Simulation summary

tetragonal polymorph of ZrO$_{2}$ (P42/nmc) with silicon replacing 6.25% of the host cations, Zr$_{30}$Si$_{2}$O$_{64}$ SQS supercell, one configuration, matched to the polar phase's (111) plane at +2% biaxial strain, own lowest-energy orientation; r2SCAN+rVV10 (remark: the tetragonal cell is distorted, and is tetragonal only on average); effective coordination number of Si: 4.0; mean bond length of Si: 1.668 Å; effective coordination number of Zr: 6.4; mean bond length of Zr: 2.139 Å; effective coordination number of O: 3.0; mean bond length of O: 2.078 Å
t-HfO$_{2}$ (space group P42/nmc) with 6.25% Si placed in adjacent cation planes in turn, the planes perpendicular to c of the polar phase, supercell of Hf$_{30}$Si$_{2}$O$_{64}$, σ$_{ij}$ = 0 for all components; r2SCAN+rVV10 (remark: the tetragonal cell is distorted, and is tetragonal only on average); effective coordination number of Si: 4.0; mean bond length of Si: 1.663 Å; effective coordination number of Hf: 6.5; mean bond length of Hf: 2.127 Å; effective coordination number of O: 3.0; mean bond length of O: 2.066 Å
silicon-doped Hf$_{0.5}$Zr$_{0.5}$O$_{2}$ in the polar Pca2_1 phase, Si on 6.25% of cation sites, (111) growth plane, 0% biaxial strain, disorder represented by a single quasi-random Hf$_{15}$Zr$_{15}$Si$_{2}$O$_{64}$ supercell; r2SCAN+rVV10; effective coordination number of Si: 4.9; mean bond length of Si: 1.737 Å; effective coordination number of Hf: 6.4; mean bond length of Hf: 2.116 Å; effective coordination number of Zr: 6.5; mean bond length of Zr: 2.132 Å